DFT results

At the PBEsol level, I3 In1 Mn1 (C2/m, No. 12) shows a net magnetic moment μ of 1.00 Bohr magnetons per atom.